| compound | space group | case | functional | specific surface energy [J/m²] |
|---|---|---|---|---|
| WAu | Pm-3m | (110) surface, 18.1 Å film | r2SCAN | -0.7 |